compound, case, method, remark, result
O vacancy near the interface of orthorhombic HfO2(100) on amorphous SiO2, "5.7 Å deep in the a-SiO2 layer measured from interface 1, bonded to 2 Si", TASK, one site in one model; a metastable level in HSE06; includes a wider rearrangement of the stack; the same calculation in HSE06 missed its lab check, (+2/+1) charge transition level above the VBM of orthorhombic HfO2 2.47 eV; (+1/0) charge transition level above the VBM of orthorhombic HfO2 1.87 eV
O vacancy near the interface of orthorhombic HfO2(100) on amorphous Al2O3, "site 4.6 Å deep in the orthorhombic HfO2 layer from interface 2, bound to 3 Hf atoms", HSE06, one site in one model; this method missed its lab check, "(+2/+1) charge transition level above the VBM of orthorhombic HfO2 3.62 eV; (+2/+1) charge transition level relative to the o-HfO2 CBM, measured downward 2.41 eV; +2/+1 trap level above the valence band edge of amorphous Al2O3 3.07 eV; conduction band minimum of amorphous Al2O3 minus the (+2/+1) charge transition level 2.37 eV; (+1/0) charge transition level above the VBM of orthorhombic HfO2 4.11 eV; (+1/0) charge transition level relative to the o-HfO2 CBM, measured downward 1.92 eV"